First-principles data

rock-salt titanium nitride, (Zr_Ti + V_Ti) complex, in the lowest form on its migration path | GGA-PBEsol (remark: not checked against measurements) | lowest eigenvalue of the elastic dipole tensor (positive for lattice expansion) 4.0 eV | middle principal value of the elastic dipole tensor Pij (positive = expands the crystal) 4.7 eV | P1 (elastic dipole principal values ordered P1 ≥ P2 ≥ P3, positive for dilatation of the crystal) 6.0 eV
BBr3 adsorbed on the Mo (110) facet | detailed balance with unit sticking on r2SCAN+rVV10//rev-vdW-DF2 (remark: the same calculation in rev-vdW-DF2 missed its lab check on binding energies; some starts fell apart, so it may be short-lived) | log10 of the desorption rate constant in s⁻¹ at 200 °C 7.0 | log10 of the desorption rate constant in s⁻¹ at 300 °C 8.6 | log10 of the desorption rate constant in s⁻¹ at 400 °C 9.7
amorphous InGaZnO4 quenched at 270 K/ps, O atom (bonded to 1 In, 1 Ga and 1 Zn; 3.49 Å from the defect) at an O vacancy holding one H (charge -1; as H on metal; the missing O was bonded to 2 In, 1 Ga and 1 Zn; nearest metals In at 1.9 Å, Ga at 1.9 Å, Zn at 2.0 Å, In at 2.7 Å and Ga at 3.6 Å) | HSE06 on r2SCAN geometries (remark: such values missed their lab check; a learned potential made the glass; it may ionize in a larger cell; metals trap two of the electrons, and in HSE06 such forms are almost never as stable as charge +1) | ¹⁷O quadrupole coupling constant (C_Q) 5.80 MHz
gas-phase dissociation SiCpH → SiH + Cp | ωB97M-V//ωB97X-D3(BJ) (remark: not checked against measurements) | bond strength (BDE, 0 K) 3.13 eV
otherwise H-terminated 4H-SiC(000-1) with bilayer steps, reaction BH3(g) → BH2* + H* (dissociative adsorption; BH2 goes to the C atom and H to the Si atom) at an atom of a step's edge and the lower terrace's nearest (bare Si and bare C), 2.62 nm² cell | HSE06-D3(BJ)//r2SCAN+rVV10 (remark: not checked against measurements) | reaction energy relative to the separated reactants -4.06 eV
α-quartz silica, (C_Si + O_i) complex, charge +1, C1 symmetry, local vibrational mode: the highest of 2 | PBEsol at r2SCAN's lattice (remark: its lab check passed, but had no case like this) | mode frequency (harmonic) 1501 1/cm
amorphous In-Ga oxide (In:Ga = 1:2), Ga atom (bonded to 5 O; 3.64 Å from the defect) at an O vacancy holding one H (charge -1; as H on metal; the missing O was bonded to 1 In and 3 Ga; nearest metals In at 2.0 Å, Ga at 2.1 Å, Ga at 2.2 Å, Ga at 2.4 Å and Ga at 3.2 Å) | r²SCAN (remark: not checked against measurements; a learned potential made the glass; metals trap two of the electrons, and in HSE06 such forms are almost never as stable as charge +1; without the cell's charged background, about 0.2 eV higher per unit of positive charge; with the core hole its sign may differ) | initial-state gallium 1s core-electron binding energy minus its mean value in the film without defects -0.32 eV | ΔEB(Ga 1s, initial state) with respect to the same site in the defect-free cell -0.21 eV
hydrogenated silicon nitride glass (SiN:H, H atomic fraction 20%) represented by Si44N62H26, reaction Si-H + HF → Si-F + H2 of one molecule with one Si-H bond, at one 1.47 Å bond picked as typical, with the attacked Si bonded to H at 1.47, N at 1.72, N at 1.75 and N at 1.85 Å, and the leaving H to 1 Si | r2SCAN+rVV10 (remark: barely checked against measurements; the glass is a bond-switching model; probably about 0.2 eV too low, to judge by coupled cluster on molecules) | TS energy (relative to the isolated molecule and bare glass) 1.20 eV
the reaction CH2CH* → CH2* + CH* on Si-terminated hexagonal MoSi2(10-11) | harmonic transition-state theory on RPBE//rev-vdW-DF2 | log₁₀ of the forward rate constant kf (s⁻¹) at 200 °C 3.0 | log₁₀ of the forward rate constant kf (s⁻¹) at 300 °C 4.7 | log₁₀ of the forward rate constant kf (s⁻¹) at 400 °C 6.0 | log10 of the reverse reaction rate per site in s⁻¹ at unit coverages and 300 °C 2.3
amorphous In-Ga-Zn oxide (In:Ga:Zn = 2:1:1), O atom (bonded to 3 In; 2.89 Å from the defect) at interstitial H (charge -1; as a hydroxyl; nearest metals Zn at 2.4 Å, Ga at 2.9 Å, In at 2.9 Å, In at 2.9 Å and In at 3.0 Å) | HSE06 on r2SCAN geometries (remark: such values missed their lab check; a learned potential made the glass; it may ionize in a larger cell; metals trap two of the electrons, and in HSE06 such forms are almost never as stable as charge +1) | ¹⁷O quadrupole coupling constant (C_Q) 6.68 MHz
the gas-phase dissociation SnO → Sn + O | PBE0-D3(BJ)//ωB97X-D3(BJ) (remark: not checked against measurements; an atom's spin-orbit lowering may be too small) | bond strength (BDE, 0 K) 5.14 eV
H2 adsorbed on the clean m-ZrO2(-111) surface, coverage 0.75 per nm², intact | r2SCAN+rVV10 | adsorption energy (negative if bound) -0.19 eV